- wurtzite CoO(0001) with 5.7 bridging OH per nm² (a model of cobalt's native oxide), reaction Mo(PhEt)2 → C16H19Mo* + H* (by C-H scission; Mo(PhEt)2 = bis(ethylbenzene)molybdenum), 1.40 nm² cell, gas at 10 Pa: transition-state theory on optB88-vdW//r2SCAN+rVV10 (remark: r2SCAN+rVV10 missed its lab check on sticking probabilities; a lower path may exist; a spin crossing wasn't calculated; a structure isn't fully relaxed; the product can fall back, so it assumes a further step that takes 1 s; this method nearly closes the oxide's gap; with estimated vibrations) log10 of the net rate per site in s⁻¹, ignoring competing reactions (150 °C) -14.9, log10 of the net rate per site in s⁻¹, ignoring competing reactions (250 °C) -14.7, log10 of the net rate per site in s⁻¹, ignoring competing reactions (350 °C) -14.5, log10 of the net rate per site in s⁻¹, ignoring competing reactions (450 °C) -14.4
- amorphous Al$_{2}$O$_{3}$ with no terminating surface groups, reaction [C6H6N]* + HfCl4 → Cl* + [C6H6N]HfCl3 at a full inhibitor layer of aniline (bound by aniline → C6H6N* + H*; 2.7 per nm²), supercell area 1.11 nm², p$_{gas}$ = 10 Pa: transition-state theory on HSE06-D3(BJ)//r2SCAN+rVV10 (remark: not checked against measurements; from a constrained structure, not a true saddle; one patch of a glass that a learned potential made; the products lie above the transition state; with estimated vibrations) log10 of the net rate per site in s⁻¹, ignoring competing reactions (150 °C) -1.2, log10 of the net rate per site in s⁻¹, ignoring competing reactions (250 °C) 1.9, log10 of the net rate per site in s⁻¹, ignoring competing reactions (350 °C) 2.5
- clean Ru(0001) surface, reaction [C6H17N2Si]* + Ru(acac)2(CO)2 → [C6H17N2Si]Ru(acac)2(CO)* + CO (Ru(acac)2(CO)2 = bis(acetylacetonato)dicarbonylruthenium) at a full inhibitor layer of bis(dimethylamino)dimethylsilane (bound by SiMe2(NMe2)2 → SiC6H17N2* + ½ H2; 1.9 per nm²), supercell area 1.57 nm², p$_{gas}$ = 10 Pa: transition-state theory on r2SCAN+rVV10 (remark: not checked against measurements; from a constrained structure, not a true saddle; with estimated vibrations) log10 of the net rate per site in s⁻¹, ignoring competing reactions (150 °C) -18.1, log10 of the net rate per site in s⁻¹, ignoring competing reactions (250 °C) -15.3, log10 of the net rate per site in s⁻¹, ignoring competing reactions (350 °C) -13.4
- clean Rh(111) surface, reaction Hf(NMe2)4 → C8H23HfN4* + H* (by C-H scission; Hf(NMe2)4 = tetrakis(dimethylamido)hafnium) at a full inhibitor layer of aniline (bound by aniline → C6H6N* + ½ H2; 3.0 per nm²), supercell area 0.99 nm², p$_{gas}$ = 10 Pa: transition-state theory on rev-vdW-DF2//r2SCAN+rVV10 (remark: not checked against measurements; a product has no bond to the surface, and might desorb; assumes that the H is carried off; its electronic state is in doubt; r2SCAN+rVV10's magnetism here may be an artefact; with estimated vibrations) log10 of the net rate per site in s⁻¹, ignoring competing reactions (150 °C) -7.9, log10 of the net rate per site in s⁻¹, ignoring competing reactions (250 °C) -7.7, log10 of the net rate per site in s⁻¹, ignoring competing reactions (350 °C) -7.5
- amorphous Si3N4 with 4.3 NH2 and 4.3 NH per nm², carrying the product of N-H* + MoCp2H2 → N-MoH2(C5H5)* + CpH, reaction MoH2(C5H5)* + H2 → MoH3* + CpH, 1.16 nm² cell, gas at 10 Pa: transition-state theory on r2SCAN+rVV10 (remark: not checked against measurements; a lower path may exist; includes a rearrangement of the surface; its edge-sharing tetrahedra may be unusually reactive; one patch of a glass that a learned potential made; the product can fall back, so it assumes a further step that takes 1 s; the slab has a lower form; with estimated vibrations) log10 of the net rate per site in s⁻¹, ignoring competing reactions (150 °C) -17.1, log10 of the net rate per site in s⁻¹, ignoring competing reactions (250 °C) -16.1, log10 of the net rate per site in s⁻¹, ignoring competing reactions (350 °C) -14.8, log10 of the net rate per site in s⁻¹, ignoring competing reactions (450 °C) -11.9
- HfO$_{2}$($\bar{1}$11) (monoclinic, hydroxylated, terminal OH 2.3/nm², bridging OH 2.3/nm²), reaction [C6H6N]* + HfCl4 → Cl* + [C6H6N]HfCl3 at a full inhibitor layer of aniline (bound by aniline + OH* → C6H6N* + H2O; 4.6 per nm²), less one molecule per cell,, supercell area 1.31 nm², p$_{gas}$ = 10 Pa: transition-state theory on ωB97M-V//r2SCAN+rVV10 (remark: not checked against measurements; from a constrained structure, not a true saddle; the top may be a constrained point on the way into the layer; with estimated vibrations) log10 of the net rate per site in s⁻¹, ignoring competing reactions (150 °C) -1.0, log10 of the net rate per site in s⁻¹, ignoring competing reactions (250 °C) 0.2, log10 of the net rate per site in s⁻¹, ignoring competing reactions (350 °C) 0.9
- TiN(100) (clean surface), reaction [C3H3N2]* + Ru(tmm)(CO)3 → [C3H3N2]Ru(tmm)(CO)2* + CO (Ru(tmm)(CO)3 = tricarbonyl(trimethylenemethane)ruthenium) at a full inhibitor layer of imidazole (bound by imidazole → C3H3N2* + ½ H2; 3.9 per nm²), supercell area 1.78 nm², p$_{gas}$ = 10 Pa: transition-state theory on r2SCAN+rVV10 (remark: not checked against measurements; a higher saddle may lie on the way; from a constrained structure, not a true saddle; its electronic state is in doubt; other bonds change too; the top may be a constrained point on the way into the layer; with estimated vibrations) log10 of the net rate per site in s⁻¹, ignoring competing reactions (150 °C) -13.9, log10 of the net rate per site in s⁻¹, ignoring competing reactions (250 °C) -11.7, log10 of the net rate per site in s⁻¹, ignoring competing reactions (350 °C) -10.2
- clean Cu(111) surface, reaction Ru(tmm)(CO)3 → Ru(tmm)(CO)2* + CO* (Ru(tmm)(CO)3 = tricarbonyl(trimethylenemethane)ruthenium) at a full inhibitor layer of methanesulfonic acid (bound by MeSO3H → CH3SO3* + ½ H2; 5.4 per nm²), less one molecule per cell,, supercell area 1.48 nm², p$_{gas}$ = 10 Pa: transition-state theory on rev-vdW-DF2//r2SCAN+rVV10 (remark: not checked against measurements; from a constrained structure, not a true saddle; the inhibitors move aside, over an unknown barrier; the product can fall back, so it assumes a further step that takes 1 s; the reference layer relaxed to a lower form; with estimated vibrations) log10 of the net rate per site in s⁻¹, ignoring competing reactions (150 °C) -23.0